compound, case, theory, remark, result
"Bi-substituted Si3Ge (P-4m2, 2.08% of Ge atoms replaced, dopant density 2.5×10²⁰ cm⁻³)", "neutral dopants arranged periodically in an ordered alloy, fixed undoped r2SCAN cell, without spin-orbit interaction", TASK on r²SCAN geometries, the same calculation in HSE06 missed its lab check, rigid-band electron optical effective mass of the undoped host at equal carrier density 0.448 mₑ; unscreened plasma energy of the undoped host in the rigid-band approximation at the same electron concentration 0.880 eV
Si3Ge (P-4m2) with Bi on 6.25% of the Ge sites (7.5×10²⁰ cm⁻³), "ordered alloy, periodic array of neutral dopants, at the undoped r2SCAN lattice, no spin-orbit coupling", TASK on r²SCAN geometries, the same calculation in HSE06 missed its lab check; the sampled k-points may miss some valleys, optical effective mass m*_opt of the dopant-free host with as many extra electrons and a uniform neutralizing background 0.432 mₑ; bare plasma frequency ωp of the dopant-free host with equally many electrons in jellium 1.55 eV
"As-substituted Si3Ge (P-4m2, 0.694% of Si atoms replaced, dopant density 2.5×10²⁰ cm⁻³)", "ordered alloy, periodic array of neutral dopants, site beside 2 Si and 2 Ge, at the undoped r2SCAN lattice, site symmetry mm2, no spin-orbit coupling", r2SCAN meta-GGA, "the same calculation in HSE06 missed its lab check; another form is close in energy, and other methods may prefer it", rigid-band electron optical effective mass of the undoped host at equal carrier density 0.435 mₑ; unscreened plasma energy of the undoped host in the rigid-band approximation at the same electron concentration 0.892 eV
Si3Ge (P-4m2) with P on 6.25% of the Ge sites (7.5×10²⁰ cm⁻³), "ordered alloy, periodic array of neutral dopants, at the undoped r2SCAN lattice, no spin-orbit coupling", TASK on r²SCAN geometries, the same calculation in HSE06 missed its lab check, rigid-band electron optical effective mass of the undoped host at equal carrier density 0.433 mₑ; unscreened plasma energy of the undoped host in the rigid-band approximation at the same electron concentration 1.55 eV
"SiC (polytype 4H, P63mc) with 7.6×10²⁰ cm⁻³ of As impurities at 1.56% occupancy of the C sublattice", "charge-neutral periodic doping, hexagonal site bonded to 4 silicon atoms, cell fixed to the undoped r2SCAN lattice, dopant site symmetry 3m, no spin-orbit interaction", HSE06 on r²SCAN geometries, "this method missed its lab check; another form is close in energy, and other methods may prefer it", rigid-band electron optical effective mass of the undoped host at equal carrier density 0.412 mₑ; unscreened plasma energy of the undoped host in the rigid-band approximation at the same electron concentration 1.59 eV
Si (Fd-3m) with Sb on 1.56% of the Si sites (7.7×10²⁰ cm⁻³), "periodic array of neutral dopants, at the undoped r2SCAN lattice, no spin-orbit coupling", TASK on r²SCAN geometries, the same calculation in HSE06 missed its lab check, rigid-band electron optical effective mass of the undoped host at equal carrier density 0.349 mₑ; unscreened plasma energy of the undoped host in the rigid-band approximation at the same electron concentration 1.75 eV
2H-MoSe2 (P63/mmc) with V on 3.12% of the Mo sites (5.0×10²⁰ cm⁻³), "bulk layered crystal, periodic array of neutral dopants, at the undoped r2SCAN+rVV10 lattice, no spin-orbit coupling", TASK on r²SCAN+rVV10 geometries, the same calculation in HSE06 missed its lab check; the sampled k-points may miss some valleys, Drude effective mass of the pure host with as many valence-band holes on a homogeneous negative background 0.950 mₑ; unscreened plasma energy Ep of the host crystal with the same hole density compensated by jellium instead of dopant ions 0.856 eV
2H-WS2 (space group P63/mmc) with N replacing 2.08% of the S atoms (7.7×10²⁰ cm⁻³), "layered bulk, periodic dopants (q = 0), undoped r2SCAN+rVV10 cell, w/o SOC", TASK on r²SCAN+rVV10 geometries, the same calculation in HSE06 missed its lab check, "m_opt (pristine host, rigid-band model, equal hole density) 0.760 mₑ; unscreened plasma energy of the undoped host in the rigid-band approximation at the same hole concentration 1.18 eV"
"SiC (polytype 4H, P63mc) with 3.8×10²⁰ cm⁻³ of As impurities at 0.781% occupancy of the C sublattice", "charge-neutral periodic doping, hexagonal site bonded to 4 silicon atoms, cell fixed to the undoped r2SCAN lattice, dopant site symmetry 3m, no spin-orbit interaction", r2SCAN meta-GGA, "the same calculation in HSE06 missed its lab check; another form is close in energy, and other methods may prefer it", rigid-band electron optical effective mass of the undoped host at equal carrier density 0.407 mₑ; unscreened plasma energy of the undoped host in the rigid-band approximation at the same electron concentration 1.13 eV
arsenic-doped silicon (Fd-3m) with a substitutional dopant concentration of 9.2×10²⁰ cm⁻³ (1.85 at.%), "without spin-orbit coupling, periodic arrangement of neutral dopant atoms, undoped bulk r2SCAN cell dimensions", LAK on r²SCAN geometries, the same calculation in HSE06 missed its lab check, rigid-band electron optical effective mass of the undoped host at equal carrier density 0.380 mₑ; unscreened plasma energy of the undoped host in the rigid-band approximation at the same electron concentration 1.83 eV
"SiC (polytype 3C, space group F-43m, dopant Bi, C-site dopant occupancy 3.7%, concentration 1.8×10²¹ cm⁻³)", "without spin-orbit coupling, periodic arrangement of neutral dopant atoms, undoped bulk r2SCAN cell dimensions", TASK on r²SCAN geometries, the same calculation in HSE06 missed its lab check, rigid-band electron optical effective mass of the undoped host at equal carrier density 0.356 mₑ; unscreened plasma energy of the undoped host in the rigid-band approximation at the same electron concentration 2.63 eV
"3C-SiC:Bi (F-43m, 1.56% of C sites, [Bi] = 7.6×10²⁰ cm⁻³)", "without spin-orbit coupling, periodic arrangement of neutral dopant atoms, undoped bulk r2SCAN cell dimensions", LAK on r²SCAN geometries, the same calculation in HSE06 missed its lab check, rigid-band electron optical effective mass of the undoped host at equal carrier density 0.352 mₑ; unscreened plasma energy of the undoped host in the rigid-band approximation at the same electron concentration 1.72 eV